DFT results

compound; case; theory; result
NbSe2I2; neutral Nb vacancy in a sheet, 30-atom cell; r²SCAN; "thickness t measured between outermost atomic centres 4.489 Å; average outward displacement of the defect's nearest neighbors 0.066 Å; maximum host-atom displacement 0.509 Å"
ordered MoS1.4Se0.2Te0.4; I at the Te position (I_Te) (site 2 of 2) in a sheet, 16.7% I doping; r²SCAN; "thickness t measured between outermost atomic centres 4.310 Å; mean dopant–neighbour distance over the 3 closest atoms 2.912 Å; relative variation of the area per atom 0.064 %"